Calculated properties

crystal  symmetry  system  theory  conduction band minimum below the vacuum level [eV]
GaSe  -  free-standing 2D crystal  DFT-LDA  4.0
orthorhombic BaCaSn(010) surface  Pnma  7.9 Å thick film  r²SCAN+SOC  2.9
Pb2CdSeTe2  C2/m  (110) surface, 12.5 Å film  TM  3.7
tetragonal Fr4HfTe4(110) surface  I-42m  21.9 Å thick film  MS0  1.5